First-principles data

α-Zr (P63/mmc), at 6 GPa by EAM (force field) (remark: without LO-TO splitting) → highest Γ-point phonon frequency 188 cm⁻¹
antifluorite K₂Te by optB88-vdW (remark: without LO-TO splitting) → highest Γ-point phonon frequency 112 cm⁻¹
Os (P63/mmc), at 1.5 GPa by DFT-PBEsol (remark: without LO-TO splitting) → highest Γ-point phonon frequency 225 cm⁻¹
HfSiC₂ (P3m1), at p = 2 GPa by DFT-PBEsol (remark: without LO-TO splitting) → highest Γ-point phonon frequency 792 cm⁻¹